First-principles data

[DFT-r2SCAN] Ca2ZrF8 (I-42m): shear modulus = 30.7 GPa, Young's modulus = 82.8 GPa, Poisson ratio = 0.35, density = 3.54 g/cm³, hydrostatic bulk modulus = 90.4 GPa, universal anisotropy index = 0.83
[DFT-r2SCAN] BaCo2Si2 (I4/mmm): absorption of a small sphere in water (400 to 700 nm) = 19 μm²/μm³, absorption of a small sphere in water (700 to 1350 nm) = 6.9 μm²/μm³
[DFT-r2SCAN] La2IrO6 (P21/c): energy above hull = 0.0 meV/atom, cohesive energy = 6.03 eV/atom, density = 7.12 g/cm³, formation energy with spin-orbit coupling = -2.483 eV/atom
[DFT-r2SCAN] Ba4PdO6 (R-3c): electron density of states mass = 9.6 m_e, effective density of conduction states at 300 K = 7.5e+20 per cm³, distance to the next conduction band = 0.00 eV, hole mass = 1.5 m_e, hole density of states mass = 1.5 m_e, effective density of valence states at 300 K = 4.5e+19 per cm³
[r2SCAN+U] ushkovite (MgFe2(PO4)2(OH)2·8H2O): Neel temperature = 43 K, mean field temperature = 220 K, Curie Weiss temperature = -235 K, magnon bandwidth = 24 meV, fastest magnon speed = 12 km/s
[r2SCAN+rVV10] MgInBi (Pnma): nearest neighbours (Mg–Bi) = 2.98 Å, nearest neighbours (In–Bi) = 3.14 Å
[DFT-r2SCAN] Mg5ZnIn (P4/mmm): formation energy = -0.03 eV per atom
[r2SCAN+rVV10] BaAg2Cl6 (Immm): elastic constant (C11) = 62.0 GPa, elastic constant (C12) = 37.7 GPa, elastic constant (C13) = 39.1 GPa, elastic constant (C22) = 46.1 GPa, elastic constant (C23) = 17.8 GPa, elastic constant (C33) = 87.7 GPa
[DFT-r2SCAN] Ba2Pd4CuSb3 (P-4m2): formation energy = -0.75 eV per atom
[r2SCAN+rVV10] K4Ce3ScS8 (R-3m): electron mass (in the ab plane) = 0.76 m_e, electron mass (along c) = 1.2 m_e
[DFT-HSE06] Zn2SnSe4 (I-4): calculated band gap = 1.77 eV
[DFT-r2SCAN] Nb3CAs (Cmcm): volume = 14.8 Å³ per atom
[DFT-r2SCAN] CuAgAuZn3 (P21/m): electrons per atom (filled shells, Zn 3d) = 10, band centre from the Fermi level (filled shells, Zn 3d) = -7.79 eV
[DFT-r2SCAN] Pt3In7 (Im-3m): interband ε2 (0.5 eV) = 30, interband ε2 (0.75 eV) = 31, interband ε2 (1 eV) = 31, interband ε2 (1.25 eV) = 33, interband ε2 (1.5 eV) = 28, interband ε2 (2 eV) = 25
[DFT-r2SCAN] Cs2CaF4 (I4/mmm): electron density of states mass = 0.48 m_e, effective density of conduction states at 300 K = 8.4e+18 per cm³, distance to the next conduction band = 0.60 eV, hole mass = 4.6 m_e, hole density of states mass = 15 m_e, effective density of valence states at 300 K = 1.5e+21 per cm³
[r2SCAN+rVV10] Tl2PuSnSe4 (P2/m): states at the Fermi level per eV per atom of its element (Tl 6s) = 0.027, states at the Fermi level per eV per atom of its element (Tl 6p) = 0.036, states at the Fermi level per eV per atom of its element (Pu 6d) = 0.066, states at the Fermi level per eV per atom of its element (Pu 5f) = 2.09, states at the Fermi level per eV per atom of its element (Sn 5s) = 0.15, states at the Fermi level per eV per atom of its element (Sn 5p) = 0.015
[DFT-r2SCAN] Ni5IrZn4 (P4/mmm): electrons per atom (filled shells, Ni 3d) = 9.0, band centre from the Fermi level (filled shells, Ni 3d) = -1.88 eV, electrons per atom (filled shells, Ir 5d) = 8.0, band centre from the Fermi level (filled shells, Ir 5d) = -3.63 eV, electrons per atom (filled shells, Zn 3d) = 10, band centre from the Fermi level (filled shells, Zn 3d) = -7.47 eV
[DFT-r2SCAN] Sc3MgCu2 (P4/mmm): formation energy = -0.20 eV per atom
[DFT-r2SCAN] La5CuS8 (I-4): electron density of states mass = 0.96 m_e, effective density of conduction states at 300 K = 2.3e+19 per cm³, distance to the next conduction band = 0.32 eV, hole mass = 2.0 m_e, hole density of states mass = 4.8 m_e, effective density of valence states at 300 K = 2.6e+20 per cm³
[DFT-r2SCAN] MgHf2Al3 (P63/mmc): resistivity times mean free path along worst axis = 21.8 ×10⁻¹⁶ Ω m², spin polarisation of current = -5 %
[DFT-r2SCAN] hcp copper: states at the Fermi level per eV per atom of its element (Cu 3d) = 0.10
[DFT-r2SCAN] WNiIr2 (I4/mmm), Mössbauer signal from 193Ir nuclei: isomer shift against Ir metal (Ir) = 0.81 mm/s
[r2SCAN+rVV10 shifted to the HSE06 gap] K5AuBr4 (C2/m): refractive index at 589 nm (at 53° from c) = 1.79, refractive index at 589 nm (at 24° from a) = 1.79, refractive index at 589 nm (along b) = 1.81
[DFT-r2SCAN] Ho(CH3ON)2(HCO2)3 (C2): mean Bader charge (N) = -1.33 e, mean Bader charge (H) = 0.26 e, mean Bader charge (Ho) = 2.34 e, mean Bader charge (C) = 1.66 e, mean Bader charge (O) = -1.29 e
[r2SCAN+rVV10 shifted to the HSE06 gap] Cs2MnTe2 (Ibam): onset of direct absorption at 1 per μm = 3.35 eV, calculated onset above band gap = 0.19 eV, onset of direct absorption at 10 per μm = 3.44 eV, direct absorption at 589 nm = 0.00 per μm, efficiency of an ideal solar cell 0.5 μm thick by direct absorption = 1.8 %
[DFT-r2SCAN] NaBa2Fe2N3 (C2/c): volume = 18.1 Å³ per atom
[r2SCAN+SOC] BaLaCuSe2S (Cmcm): valence split off energy = 0.086 eV, valence spin splitting = 0.00 meV, valence spin splitting coefficient α = 0.00 eV Å, conduction spin splitting = 0.00 meV, conduction spin splitting coefficient α = 0.00 eV Å
[DFT-r2SCAN] La2OS2 (P21/c): electron mass (along b) = 1.2 m_e, electron mass (normal to the ab plane) = 1.8 m_e, electron mass (along a) = 11 m_e
[DFT-r2SCAN] Hf4ZnAlC2 (P-6m2): states at the Fermi level per eV per atom of its element (Hf 5d) = 0.61, states at the Fermi level per eV per atom of its element (Zn 3d) = 0.015, states at the Fermi level per eV per atom of its element (Al 3p) = 0.18, states at the Fermi level per eV per atom of its element (C 2p) = 0.085
[DFT-r2SCAN] Cu4Sn2S5 (R-3m): interband ε2 (3 eV) = 16, interband ε2 (5 eV) = 8.8
[DFT-r2SCAN] CaCePt4 (F-43m): reflectance (450 nm) = 53 %, reflectance (550 nm) = 54 %, reflectance (633 nm) = 58 %, reflectance (650 nm) = 58 %
[DFT-r2SCAN] Pd6AuSb (P4/mmm): volume = 15.8 Å³ per atom